Computed values

Crystal & Symmetry & Case & Method & Remark & Result \\
\hline
SnSi$_{6}$C$_{4}$Ge$_{3}$ & Cm & neutral carbon monovacancy (site 1 of 4), supercell size: 42 atoms & GFN1-xTB (tight binding) & doubtful: a label or description may not fit the structure that was computed & density of states within about 0.4 eV of the Fermi level 0.187 states/eV per atom \\
calcium lanthanum nitride CaLaN$_{4}$ & C2 & sodium substitutional on calcium, 1 in every 4 substituted & r²SCAN & - & density of states within about 0.4 eV of the Fermi level 0.459 states/eV per atom \\
gold tin antimonide Au$_{2}$Sn$_{2}$Sb & Cmc2$_{1}$ & - & r²SCAN & - & density of states within about 0.4 eV of the Fermi level 0.380 states/eV per atom \\
hafnium zirconium titanium selenide Hf$_{2}$ZrTiSe$_{8}$ & P1 & - & rVV10 & doubtful: it relaxed to a cell whose proportions differ from the given one's by over 8% & density of states within about 0.4 eV of the Fermi level 0.220 states/eV per atom \\
zirconium palladium germanide ZrPd$_{3}$Ge$_{2}$ & Pmc2$_{1}$ & hafnium substitutional on zirconium, 1 in every 4 substituted & optB88-vdW & - & density of states within about 0.4 eV of the Fermi level 0.552 states/eV per atom \\
HfZr7N8 & P-6m2 & S substituting for N (site 1 of 4), 12.5% S & r²SCAN & - & density of states within about 0.4 eV of the Fermi level 0.303 states/eV per atom \\
zirconium aluminum oxide Zr$_{3}$AlO & Cmcm & - & HSE06 & - & density of states within about 0.4 eV of the Fermi level 0.428 states/eV per atom \\
L21 MnCo$_{2}$Al & - & - & r²SCAN & - & density of states within about 0.4 eV of the Fermi level 0.740 states/eV per atom; spin polarisation near the Fermi level 24.57 %; largest spin moment on one atom 2.919 μB \\
Co2FeAl & Fm-3m & Ag substituting for Co, 1 in 16 & r²SCAN & - & density of states within about 0.4 eV of the Fermi level 0.256 states/eV per atom; spin polarisation near the Fermi level 33.30 %; net spin moment of the cell 42 μB; largest spin moment on one atom 3.019 μB \\
lithium iridium fluoride LiIrF$_{6}$ & R$\bar{3}$ & calcium substitutional on lithium, 1 in every 4 substituted & r²SCAN & doubtful: the run may have ended in a false, metastable or unconverged electronic or spin state & density of states within about 0.4 eV of the Fermi level 0.341 states/eV per atom; spin polarisation near the Fermi level -98.04 % \\
niobium monosulfide (NbS) & P$\bar{6}$m2 & selenium substitutional on sulfur, 12.5% Se doping & r2SCAN+SOC & doubtful: the cells may differ in a second way, such as a distortion that only some of them made, so their differences needn't come from the stated change & density of states within about 0.4 eV of the Fermi level 0.564 states/eV per atom \\
Au-Cu compound Au$_{3}$Cu$_{5}$ & Cmmm & silver substitutional on copper (site 1 of 3), 1 in every 20 substituted & PBEsol & - & density of states within about 0.4 eV of the Fermi level 0.283 states/eV per atom \\
ordered Ba$_{0.8}$Sr$_{0.2}$Au & P4/mmm & cadmium substitutional on gold (site 1 of 3), 10% Cd doping & rMS-RPBEl & - & density of states within about 0.4 eV of the Fermi level 0.733 states/eV per atom \\
ordered Fe$_{3}$Si$_{0.5}$Ge$_{0.5}$ & P4/mmm & - & MS2 & doubtful: the cells may be in different spin or electronic states, so their differences needn't come from the stated change & density of states within about 0.4 eV of the Fermi level 0.784 states/eV per atom; spin polarisation near the Fermi level 55.77 %; energy of mixing from Fe3Ge and Fe3Si in the Fm-3m structure 3.009 meV/atom \\
CsCl-type PdCu & - & magnesium substitutional on palladium, 6.25% Mg doping & r²SCAN & - & density of states within about 0.4 eV of the Fermi level 0.538 states/eV per atom \\
Y-Ag compound YAg$_{5}$ & F$\bar{4}$3m & indium substitutional on silver (6-fold site), 1 in every 20 substituted & r2SCAN+SOC & - & density of states within about 0.4 eV of the Fermi level 0.440 states/eV per atom \\
Pd-In compound PdIn & C2/m & neutral indium monovacancy (next to 5 In and 6 Pd), supercell size: 30 atoms & HSE06 & - & density of states within about 0.4 eV of the Fermi level 0.328 states/eV per atom \\
Ag-In-Bi compound Ag$_{9}$In$_{2}$Bi & P4/mmm & neutral silver monovacancy (site 1 of 4), supercell size: 24 atoms & PBEsol & - & density of states within about 0.4 eV of the Fermi level 0.320 states/eV per atom \\
YCo2AlC & Cmcm & Rh substituting for Co, 1 in 12 & BEEF-vdW & - & density of states within about 0.4 eV of the Fermi level 0.610 states/eV per atom \\
strontium lanthanum iron oxide Sr$_{3}$LaFe$_{4}$O$_{12}$ & Im$\bar{3}$m & neutral interstitial nitrogen, supercell size: 40 atoms & PBEsol & - & density of states within about 0.4 eV of the Fermi level 0.344 states/eV per atom; spin polarisation near the Fermi level -39.34 %; largest spin moment on one atom 2.746 μB \\
hexagonal ditantalum nitride & P$\bar{3}$1m & germanium substitutional on tantalum, 16.7% Ge doping & LDA & - & density of states within about 0.4 eV of the Fermi level 0.373 states/eV per atom \\
Au-Sn compound Au$_{5}$Sn & C2/m & - & WC & - & density of states within about 0.4 eV of the Fermi level 0.297 states/eV per atom \\
Ti-Ir-Au compound Ti$_{2}$Ir$_{2}$Au & P4/mbm & platinum substitutional on iridium, 1 in every 12 substituted & PBEsol & - & density of states within about 0.4 eV of the Fermi level 0.619 states/eV per atom \\
Ta-Cr-Fe compound Ta$_{2}$CrFe$_{3}$ & R$\bar{3}$m & neutral iron on the chromium site, supercell size: 24 atoms & PBEsol & - & density of states within about 0.4 eV of the Fermi level 1.295 states/eV per atom; spin polarisation near the Fermi level -8.52 %; net spin moment of the cell 6.565 μB; largest spin moment on one atom 1.124 μB \\
ordered Ba$_{0.5}$Sr$_{0.5}$Zn & P4/mmm & neutral strontium on the barium site, supercell size: 32 atoms & PBEsol & - & density of states within about 0.4 eV of the Fermi level 0.728 states/eV per atom \\
RuCo2Ni3Al6 & Pmm2 & neutral Ni vacancy (next to 8 Al, 5 Ni and 1 Ru), 24-atom cell & HSE06 & - & density of states within about 0.4 eV of the Fermi level 0.259 states/eV per atom; spin polarisation near the Fermi level 2.09 % \\
yttrium platinum silicide YPtSi & Pnma & neutral platinum on the silicon site, supercell size: 24 atoms & r²SCAN & - & density of states within about 0.4 eV of the Fermi level 0.440 states/eV per atom \\
Cu-Ni-Ag-Al compound Cu$_{2}$NiAg$_{3}$Al$_{2}$ & Pm & - & HSE06 & - & density of states within about 0.4 eV of the Fermi level 0.274 states/eV per atom; energy of mixing from Cu3Ag3Al2 and Ni3Ag3Al2 in the Pmm2 structure -11.49 meV/atom \\
Sc-Co-Ni-Ga compound ScCoNiGa & F$\bar{4}$3m & hafnium substitutional on scandium, 1 in every 8 substituted & PBEsol & - & density of states within about 0.4 eV of the Fermi level 0.663 states/eV per atom; spin polarisation near the Fermi level 1.52 %; largest spin moment on one atom 0.534 μB \\
hafnium titanium silicide Hf$_{2}$Ti$_{3}$Si$_{4}$ & P2$_{1}$/c & scandium substitutional on hafnium, 1 in every 8 substituted & PBEsol & - & density of states within about 0.4 eV of the Fermi level 0.620 states/eV per atom \\
Ta-Nb-Ru-Rh compound TaNbRu$_{4}$Rh$_{2}$ & P4/mmm & - & HSEsol & - & density of states within about 0.4 eV of the Fermi level 0.710 states/eV per atom \\
Zn-Al compound Zn$_{2}$Al$_{7}$ & P$\bar{3}$1m & nickel substitutional on zinc, 1 in every 6 substituted & rev-vdW-DF2 & doubtful & density of states within about 0.4 eV of the Fermi level 0.348 states/eV per atom \\